Within r2SCAN + transition-state theory with a kT/h prefactor, a vacant O site near the interface of orthorhombic-phase HfO2(100) on amorphous SiO2 (0.7 Å into the orthorhombic HfO2 from interface 1, total charge +1, reaction: H in the O vacancy → the vacancy + H on a nearby anion) (remark: one path at one site in one model; not checked against measurements) is found to have a log10 of the zero-point-energy-corrected forward reaction frequency in Hz (s⁻¹) at 125 °C of -28.0, a log10 of the zero-point-energy-corrected forward reaction frequency in Hz (s⁻¹) at 400 °C of -11.1, a log10(k_rev/s⁻¹) with zero-point energy correction at 125 °C of 9.2 and a log10(k_rev/s⁻¹) with zero-point energy correction at 400 °C of 11.0. a near-interface Si dangling bond with three O neighbours in SiO2/Si(001) (model 2) (2.6 Å into the amorphous SiO2 from interface 1, total charge 0, reaction: Si-H → bare Si + H on a nearby anion) was studied in RPBE + transition-state theory with a kT/h prefactor (remark: one path at one site in one model; the same calculation in HSE06 missed its lab check), where its log10 of the zero-point-energy-corrected forward reaction frequency in Hz (s⁻¹) at 125 °C equals -28.2 and its log10 of the zero-point-energy-corrected forward reaction frequency in Hz (s⁻¹) at 400 °C equals -11.2. silicon dangling bond with two Si neighbors and one O neighbor, near the interface of a HfO2/SiO2 bilayer on Si(001) (0.6 Å into the Si from interface 1, the upper (001) face of Si against SiO2, total charge 0, reaction: Si• + HCl → Si-Cl + H) was studied in HSE06 + transition-state theory with a kT/h prefactor (remark: one path at one site in one model; the released atom ends up bonded, not free; not checked against measurements), where its log10 of the zero-point-energy-corrected forward reaction frequency in Hz (s⁻¹) at 125 °C equals 8.3 and its log10 of the zero-point-energy-corrected forward reaction frequency in Hz (s⁻¹) at 400 °C equals 10.4. a regular Ga-O bond near the interface of amorphous HfO2 on amorphous InGaZnO4 (1.4 Å into the amorphous InGaZnO4 from interface 1, total charge 0, reaction: among the atoms of Ga-O + H2, a step that breaks Ga-H, Ga-H and O-H and forms Ga-H, Ga-H and O-H) was studied in r2SCAN + transition-state theory with a kT/h prefactor (remark: one path at one site in one model; a more direct path may be much lower; not checked against measurements), where its log10 of the zero-point-energy-corrected forward reaction frequency in Hz (s⁻¹) at 125 °C equals 3.1, its log10 of the zero-point-energy-corrected forward reaction frequency in Hz (s⁻¹) at 400 °C equals 7.4, its log10(k_rev/s⁻¹) with zero-point energy correction at 125 °C equals -1.7 and its log10(k_rev/s⁻¹) with zero-point energy correction at 400 °C equals 4.5.